Simulation summary

* free-standing (101) slab of tetragonal (P42/nmc) ZrO2 with 6 cation layers, indexing cell 3.6 × 3.6 × 5.2 Å, 1×2 surface supercell, bare faces, 2 Al-for-Zr and 1 O vacancy per 91 Å² cell, dopants in the second cation layer from the surface: r²SCAN on r²SCAN+rVV10 geometries (remark: not checked against measurements; includes a move of the O vacancy to the surface) solution energy relative to corundum and monoclinic ZrO2 0.453 eV per Al, vacuum-level offset of the doped film minus that of the undoped film (dopant-side face relative to the opposite face) -0.53 eV
* free-standing (101) slab of tetragonal (P42/nmc) HfO2 with 6 cation layers, indexed on a 3.6 × 3.6 × 5.2 Å cell, with 2 H2O taken up on each face, doped with 1 Al for Hf and 1 interstitial H per 45 Å² cell, dopants in the middle layers: LDA on r²SCAN+rVV10 geometries (remark: not checked against measurements; the doped film is only metastable) Al solution energy with α-Al2O3 and H2O as reactants and monoclinic HfO2 as product 0.890 eV per Al